optB88-vdW gives tetragonal Al3Ge2 (space group #127) (remark: doubtful: it includes the strain energy of another functional's geometry) an E_form of 0.19 eV atom⁻¹.
GFN1-xTB (tight binding) gives hexagonal WMo3S8 (space group #187) (+1% biaxial strain in the (0001) plane) (remark: doubtful: it relaxed to a cell whose proportions differ from the given one's by over 8%) a calculated VBM–CBM gap of 0.49 eV.
WC gives cubic InGa3N4 (space group #221) (remark: doubtful: it includes the strain energy of another functional's geometry) an E_form of 0.03 eV atom⁻¹.
LDA predicts that tetragonal tungsten trisulfide (space group #113) has a calculated VBM–CBM gap of 0.37 eV.
PBE gives kesterite Ag2ZnSiSe4 (-1% uniaxial strain along [100]) a calculated VBM–CBM gap of 0.77 eV.
PBE predicts that orthorhombic PtPdSn8 (space group #21) has a calculated VBM–CBM gap of 0.00 eV.
PBEsol gives hexagonal Mn3Sn (space group #194) (spins alternating (0001) planes) a density ρ of 8.845 g/cm3 and an average nearest-neighbor distance of 2.522 Å.
PET-OMat-S (machine-learned potential) predicts that cubic Ta2MoHg (space group #225) (at 8 GPa) (remark: without LO-TO splitting) has an ω_max(Γ) of 191 cm-1.